DFT results

## Pd6ScSb2 (No. 12)
DFT (r2SCAN) results
elastic constant (C46): 8.8 GPa

## BiFe6Y12 (No. 204)
r2SCAN + spin-orbit coupling results
spin magnetisation: 0.21 T

## AgSrTe2 (No. 139)
r2SCAN+rVV10 results
mean Bader charge (Ag): 0.07 e
mean Bader charge (Sr): 1.46 e
mean Bader charge (Te): -0.77 e

## Zn2Au3Pd4 (No. 12)
DFT (r2SCAN) results
plasma frequency: 5.85 eV
rms Fermi velocity: 8.73 ×10⁵ m/s
resistivity times mean free path: 13.1 ×10⁻¹⁶ Ω m²
lowest plasma frequency: 5.03 eV
highest plasma frequency: 6.85 eV
resistivity times mean free path along best axis: 9.93 ×10⁻¹⁶ Ω m²

## InFe2O4 (No. 12)
r2SCAN+U results
bulk modulus: 171 GPa

## Ba2NiUO6 (Fm-3m)
r2SCAN+U results
other spins edge below the valence band top: 0.64 eV
other spins edge above the conduction band bottom: 0.16 eV

## CaMg2Ni2 (I4/mmm)
DFT (r2SCAN) results
resistivity times mean free path along worst axis: 17.9 ×10⁻¹⁶ Ω m²

## BaLi4As2 (No. 166)
DFT (r2SCAN) results
volume: 20.7 Å³ per atom